Simulation summary

At the r2SCAN-D4//ωB97X-D3(BJ) level, the gas-phase dissociative ionization e⁻ + Ir(acac) → Ir + acac⁺ (rearranged) + 2 e⁻ (acac: acetylacetonato) (remark: not checked against measurements; includes a large, rough spin-orbit shift) shows a thermochemical threshold energy at 0 K of 11.86 eV. At the hybrid DFT (HSE06) level, the H_i-H_i associate in β-silicon nitride (charge -1, spin 1/2, about Cs symmetry, nucleus: Si with 4 N at 1.70 to 1.74 Å, 3.13 Å from the atom with the most spin) (remark: this charge is never the stable one; the isotropic part lacks core polarization) shows a principal ²⁹Si hyperfine value (smallest in size) of -107 MHz, a principal ²⁹Si hyperfine value (middle in size) of -108 MHz and a principal ²⁹Si hyperfine value (largest in size) of -127 MHz. According to RPA@PBEsol//r2SCAN+rVV10, atomic F adsorbed on bare Al(111) (coverage 0.91 per nm²) (remark: not checked against measurements) has an adsorption energy (negative if bound) of -4.66 eV. According to DFT (r2SCAN), a Ga atom (bonded to 4 O; 2.49 Å from the defect) at interstitial H (charge -1; as a hydroxyl; nearest metals Zn at 2.3 Å, Ga at 2.3 Å, Ga at 2.5 Å, Ga at 2.6 Å and Zn at 2.9 Å) in amorphous InGaZnO4 (remark: not checked against measurements; a learned potential made the glass; it may ionize in a larger cell; metals trap two of the electrons, and in HSE06 such forms are almost never as stable as charge +1; without the cell's charged background, about 0.2 eV higher per unit of positive charge; with the core hole its sign may differ) has an initial-state Ga 1s binding-energy shift (relative to its element's mean in the defect-free film) of 0.11 eV and an initial-state Ga 1s binding-energy shift (relative to the same atom without the defect) of 0.24 eV. At the RPBE on rescaled r2SCAN geometries level, N trapped at a vacancy of Si in NiSi (space group Pnma) (N next to 2 Si and 2 Ni, one Ni atom moved from its own site to a site of Si) (remark: not checked against measurements) shows a binding energy of interstitial N to the vacancy (positive if they attract, without zero-point energy) of 0.66 eV and a binding energy of interstitial N to the vacancy (positive if they attract, with zero-point energy from r2SCAN) of 0.66 eV. According to rev-vdW-DF2, the reaction Mo((CH3)3CN)* → Mo(CH3C(CH2)(CH3)N)* + H* on Mo(321) (remark: this method puts whole depositions too far uphill) has a reaction energy (each species adsorbed separately) of -0.47 eV. At the r2SCAN+rVV10//rev-vdW-DF2 level, the decomposition CH2NH* → CHNH* + H* over Ni-terminated δ-Ni2Si(100), indexed with b < a < c (remark: not checked against measurements) shows a reaction energy (each species adsorbed separately) of 0.10 eV. At the hybrid DFT (HSE06) level, interstitial H near the interface of SiO2 on Si(111) (5.3 Å into the amorphous SiO2 from interface 2, bonded to 1 O at charge +1, bonded to 1 Si at charge -1) (remark: one site in one model; one charge is only metastable; this method missed its lab check; includes rebonding) shows a mass-weighted displacement ΔQ between the charge states (+1/0) of 3.5 amu^½ Å. According to HSE06-D3(BJ)//r2SCAN+rVV10, the reaction InBr* + F* + SiBr4(g) → InBr2* + SiFBr3(g) at a top In atom (originally bonded to 3 O and 3 F) on fluorinated bixbyite In2O3(111) with 3.4 F/nm² (lateral cell area of 1.78 nm²) (remark: not checked against measurements; a state may be metastable) has a reaction energy of the ligand's uptake of -1.12 eV. According to dielectric-dependent range-separated hybrid r2SCAN, N on S's site in free-standing monolayer GeS (puckered) (remark: such values missed their lab check) has a transition level above valence band (+1/0) of 0.59 eV, a transition level below conduction band (+1/0) of 2.87 eV, a transition level relative to the vacuum level (+1/0) of -5.55 eV, a transition level above valence band (0/-1) of 1.46 eV, a transition level below conduction band (0/-1) of 2.00 eV and a transition level relative to the vacuum level (0/-1) of -4.69 eV. According to r2SCAN+rVV10//rev-vdW-DF2, adsorbed H2 on Ru(0001) with preadsorbed CO at 9.8 per nm² (simulation cell of 1.02 nm² in the surface plane) (remark: the same calculation in rev-vdW-DF2 missed its lab check on clean surfaces; it may split as it lands) has a change in adsorption energy from the clean surface (positive if weaker) of 0.20 eV. According to ωB97M-V/SMD//B3LYP-D4 with no outer waters, the formation of [Ge(C6H4O7)(OH)2(H2O)]²⁻ and 3 H2O from [Ge(OH)6]²⁻ and C6H8O7 in aqueous solution (ligand, in any protonation state: citrate) (remark: not checked against measurements, and ωB97M-V/SMD's mean absolute error on binding constants is 8.1 log units) has a log10 of the equilibrium constant at 25 °C of 26.7 and a standard Gibbs energy of reaction at 25 °C of -152.2 kJ/mol. At the r2SCAN ΔSCF on r2SCAN+rVV10 geometries level, a C atom (in C6H18N3Ti; bonded to 3 H and N; one of 6 alike) of the adsorbed product of the step Si-H* + Ti(NMe2)4 → Si-Ti(NMe2)3* + HNMe2 on Si(100)-(2×1), with one H on each dimer atom (coverage 0.85 per nm²) (remark: its lab check passed, but had no case like this; the product may have lower forms) shows a core-level C 1s binding energy (from the vacuum level of the adsorbate-free surface, calibrated to one measured line) of 290.93 eV. According to transition-state theory on HSE06-D3(BJ)//r2SCAN+rVV10, the etch step (*O)SiF3 + HF(g) → *OH + SiF4(g) (HF breaking the last Si-O back bond; once the site has reacted with 2 HF) on a-SiO2 with 4.1 OH/nm² (site with one Si atom initially bonded to three F (1.57, 1.57, 1.57 Å) and one O (1.59 Å), 1.45 nm² surface cell) (remark: r2SCAN+rVV10 missed its lab check on barriers; one patch of a glass that a learned potential made; one site of one small amorphous model; the surface is metastable, as it has a lower form) has a log10 of the rate of crossing the barrier in s⁻¹ (from the gas at 1 Torr, per free site, 250 °C) of -5.0, a log10 of the rate of crossing the barrier in s⁻¹ (from the gas at 1 Torr, per free site, 600 °C) of -2.1, a log10 of the rate constant of crossing the barrier in s⁻¹ (from the adsorbed state, 25 °C) of -11.7, a log10 of the rate constant of crossing the barrier in s⁻¹ (from the adsorbed state, 250 °C) of -1.4 and a log10 of the rate constant of crossing the barrier in s⁻¹ (from the adsorbed state, 600 °C) of 4.1. According to ωB97M-V//ωB97X-D3(BJ), gaseous BBr2(thf) (name: dibromo(tetrahydrofuran)boron) (remark: not checked against measurements) has an adiabatic ionization energy of 4.84 eV. At the hybrid DFT (HSE06) level, O-deficient site (V_O) with added S close to the a-Al2O3/a-InGa3Zn2O8 interface (0.3 Å from interface 1 on the amorphous InGa3Zn2O8 side) (remark: one site in one model; includes a wider rearrangement of the stack; a lower structure may be missing; an unsure charge correction; not checked against measurements) shows a passivation reaction energy (negative if exothermic) exchanging atoms with orthorhombic S8 (Fermi level at mid-gap of amorphous InGa3Zn2O8) of 0.13 eV and a passivation reaction energy (negative if exothermic) from H2S, releasing H2 (Fermi level at mid-gap of amorphous InGa3Zn2O8) of 0.56 eV. At the RPBE on r2SCAN geometries level, slip by 1/3[-12-10] on (10-11) in Zn (space group P63/mmc) (remark: not checked against measurements) shows a unstable stacking fault energy (also relaxed sideways) of 354 mJ/m². At the hybrid DFT (HSE06) level, Al on W's site in a stack of amorphous Al2O3 between W(110) electrodes with 6.2 more O per nm² (in the electrode's outer plane at interface 1, at a site bonded to 2 O + 6 W, 8.8×10¹³ per cm²) (remark: one site in one model; includes a wider rearrangement of the stack; another form of the defect shifts it differently; only its sign was checked against measurements) shows a shift of the electron barrier (positive if the effective work function rises) of 0.68 eV. According to DFT (PBEsol), B4 Al0.75Sc0.25N with 2.08% P occupancy of the anion site (fully relaxed, single Al36Sc12PN47 SQS) (remark: the same calculation in r2SCAN+rVV10 missed its lab check) has an electromechanical coupling kt² of 16.8 %. According to ωB97M-V//ωB97X-D3(BJ), the gas-phase dissociation Ta(NtBu)H2⁻ → Ta(NtBu)H⁻ + H (remark: not checked against measurements; a ground state's spin is unsure) has a dissociation energy at 0 K of 3.12 eV. At the r2SCAN+rVV10 level, RuAl(110) slab, initially bare, with F surface coverage of 4.0 atoms per square nanometre (lateral cell area of 1.00 nm²) (remark: a rebuilt layer, which a real surface needn't reach; r2SCAN+rVV10's magnetism here may be an artefact) shows a mean Bader charge (added F bonded to 2 Al, with at least one of those over 0.6 Å above it) of -0.95 e and a mean F-Al bond length (added F bonded to 2 Al, with at least one of those over 0.6 Å above it) of 1.832 Å. According to DFT (r2SCAN), the Si_Ga-H_i associate in monoclinic gallium oxide (charge 0, at a 4-fold site of Ga, C1 symmetry, local vibrational mode: the highest of 5, mainly a stretch of Si-H) has a share of the mode's kinetic energy (on the defect's H) of 0.97. According to DFT (r2SCAN), the H_i-N_i associate in 4H-silicon carbide (space group P63mc, No. 186) (4H polytype, charge 0, Cs symmetry, local vibrational mode: the 5th highest of 8) has an isotope shift of the harmonic wavenumber (D in place of the defect's H) of -58.5 cm-1, a harmonic H/D wavenumber ratio (D in place of the defect's H) of 1.059 and an isotope shift of the harmonic wavenumber (¹⁵N in place of ¹⁴N at the defect's N) of -24.0 cm-1. According to DFT (r2SCAN), slip by 1/6[11-2] on (111) in ZnSe (space group F-43m) (in the glide set) (remark: not checked against measurements) has a unstable stacking fault energy (relaxed only along the normal) of 714 mJ/m², a fraction of the slip at the energy's maximum (relaxed only along the normal) of 0.5, a greatest restoring stress (relaxed only along the normal) of 10.30 GPa and a fault energy after the whole slip (relaxed only along the normal) of 18.8 mJ/m².